[optB88-vdW//rev-vdW-DF2] the reaction cyclo[C(CH2)CHCHCHCH]* → cyclo[C(CH)CHCHCHCH]* + H* on Ru(0001) (remark: not checked against measurements): reaction energy (each species adsorbed separately) = 0.31 eV
[r2SCAN+rVV10//rev-vdW-DF2] Mo(C6H6)(CO)(a) → Mo(C6H6)(a) + CO(a) on oxygen-precovered molybdenum (110) at 8.0 O nm⁻², in-plane cell area 1.12 nm² (remark: this method puts whole depositions too far uphill; the layer rearranges into a higher form than its reference, and a lower one may exist): reaction energy (each species adsorbed separately) = 0.55 eV